DFT results

Nb4CN3 in Cmmm, +4.5% shear deformation between [001] and [100] / DFT-r2SCAN / density of states within about 0.2 eV of the Fermi level 0.377 states/eV per atom / energy relative to the unstrained cell 15.78 meV/atom / shear stress 10.48 GPa
MnFePt6 in P4/mmm / DFT-PBEsol / density of states within about 0.2 eV of the Fermi level 0.803 states/eV per atom / spin polarisation near the Fermi level 1.77 % / largest spin moment on one atom 3.753 μB